Simulation summary

- BiTe$_{2}$O$_{5}$Cl in P4/mmm, #123: r2SCAN+rVV10 density 7.40 g/cm³, energy above competing phases 145 meV/atom, cohesive energy 3.67 eV/atom
- MnTcO$_{3}$ in P-1, #2: r2SCAN+U density 5.94 g/cm³
- AgSi$_{2}$P$_{3}$ in Imm2, #44: DFT-r2SCAN density 3.67 g/cm³, energy above competing phases -8 meV/atom, cohesive energy 3.88 eV/atom, states at Fermi level 0.03 per eV per atom
- CoNi$_{4}$Si in Amm2, #38: DFT-r2SCAN density 8.45 g/cm³, cohesive energy 4.88 eV/atom, states at Fermi level 0.604 per eV per atom
- NaAlMoO5 in C2/c: DFT-PBE density 3.62 g/cm³, energy above competing phases 113 meV/atom, cohesive energy 5.54 eV/atom
- Tb$_{2}$IrAl$_{4}$Si$_{2}$ in I4/mmm, #139: DFT-PBE density 6.53 g/cm³, energy above competing phases -11 meV/atom, states at Fermi level 0.26 per eV per atom
- Gd$_{4}$CO$_{4}$ in R-3m, #166: DFT-r2SCAN density 8.61 g/cm³, energy above competing phases 32 meV/atom, cohesive energy 6.73 eV/atom
- B2 Ce1 Co3 in P6/mmm, spin polarization neglected: DFT-r2SCAN density 8.65 g/cm³, cohesive energy 5.47 eV/atom, states at Fermi level 0.42 per eV per atom
- KBaSb in P6$_{3}$/mmc, #194: DFT-PBE density 4.17 g/cm³, cohesive energy 2.63 eV/atom
- HfWO$_{5}$ in Cmcm, #63: DFT-PBE density 5.28 g/cm³, energy above competing phases -8 meV/atom, cohesive energy 7.08 eV/atom
- Lu$_{5}$Cr$_{3}$O$_{12}$ in P2$_{1}$/c, #14: r2SCAN+U density 9.01 g/cm³, energy above competing phases 40 meV/atom
- LiBaF$_{3}$ in Pm-3m, #221: DFT-PBE density 5.09 g/cm³, energy above competing phases 29 meV/atom, cohesive energy 4.88 eV/atom [measured: density = 5.237 g/cm³ (single crystal, 293 K, X-ray density)]
- PbO$_{2}$ in Pnma, #62: DFT-r2SCAN density 9.93 g/cm³, energy above competing phases 65 meV/atom, cohesive energy 3.73 eV/atom, states at Fermi level 0.01 per eV per atom [measured: PbO2 (P42/mnm): cohesive energy = 970.7 kJ/mol (298.15 K, atomisation enthalpy at 298 K); PbO2 (β, P42/mnm): density = 9.375 g/cm³ (single crystal)]
- K2MoO3S in C2/m: DFT-r2SCAN density 2.95 g/cm³, energy above competing phases -1 meV/atom, cohesive energy 4.68 eV/atom
- LaCoAl4 in Pmma: DFT-PBE density 4.63 g/cm³, energy above competing phases -20 meV/atom, cohesive energy 4.35 eV/atom, states at Fermi level 0.24 per eV per atom [measured: density = 4.61 g/cm³ (orthorhombic)]
- LaRh$_{2}$B$_{2}$C in I4/mmm, #139: DFT-r2SCAN density 8.07 g/cm³, energy above competing phases -19 meV/atom, cohesive energy 6.45 eV/atom, states at Fermi level 0.33 per eV per atom
- antiperovskite Fe$_{3}$PtN: DFT-r2SCAN density 10.99 g/cm³, energy above competing phases -13 meV/atom, cohesive energy 5.11 eV/atom, states at Fermi level 0.66 per eV per atom
- BeB$_{2}$ in R3m, #160: DFT-PBE density 2.24 g/cm³, energy above competing phases -12 meV/atom, cohesive energy 5.43 eV/atom, states at Fermi level 0.04 per eV per atom [measured: BeB2 (phase not stated): density = 2.42 g/cm³ (pycnometry)]
- Mn3Rh4Bi in R-3m: DFT-PBE density 10.56 g/cm³, energy above competing phases 114 meV/atom, cohesive energy 4.75 eV/atom, states at Fermi level 0.35 per eV per atom
- Li$_{2}$InGaTe$_{4}$ in I-4, #82: DFT-r2SCAN density 4.64 g/cm³, energy above competing phases 1 meV/atom, cohesive energy 2.95 eV/atom
- La2OSe2 in P-3m1: DFT-r2SCAN density 5.31 g/cm³, energy above competing phases 608 meV/atom, cohesive energy 5.42 eV/atom
- brownmillerite Sr$_{2}$Co$_{2}$O$_{5}$ in Ima2, #46: r2SCAN+U density 5.24 g/cm³, energy above competing phases 28 meV/atom, states at Fermi level 0.31 per eV per atom
- Rb2Ag3InTe4 in P42/mcm: r2SCAN+rVV10 density 5.95 g/cm³, energy above competing phases 22 meV/atom, cohesive energy 2.99 eV/atom
- LaCu$_{3}$Mn$_{4}$O$_{11}$ in Cm, #8: DFT-r2SCAN density 6.10 g/cm³, energy above competing phases 93 meV/atom, cohesive energy 4.99 eV/atom, states at Fermi level 0.19 per eV per atom
- K$_{3}$HoS$_{3}$ in C2/m, #12: DFT-r2SCAN density 2.72 g/cm³, energy above competing phases 101 meV/atom
- TlCu$_{2}$VO$_{4}$ in P-42$_{1}$c, #114: DFT-PBEsol density 5.83 g/cm³
- ZnNiO2 in R-3m: r2SCAN+U density 6.86 g/cm³, energy above competing phases 61 meV/atom
- CrSe in P42/mmc: r2SCAN+rVV10 density 4.63 g/cm³, cohesive energy 3.76 eV/atom [measured: CrSe (hexagonal, P63/mmc): density = 6.1 g/cm³ (298 K)]
- CsMnFeTe$_{3}$ in Imm2, #44: r2SCAN+rVV10 density 4.78 g/cm³, energy above competing phases 79 meV/atom, cohesive energy 3.37 eV/atom
- Ba$_{2}$FeTaO$_{6}$ in Fm-3m, #225: r2SCAN+U density 7.54 g/cm³, energy above competing phases -51 meV/atom
- ScOs$_{4}$B$_{4}$ in F-43m, #216, nonmagnetic calculation: DFT-PBE density 12.99 g/cm³, cohesive energy 6.96 eV/atom, states at Fermi level 0.56 per eV per atom
- ZrPCl in Pmmn: vdW-DF3-opt2 density 3.74 g/cm³, energy above competing phases 198 meV/atom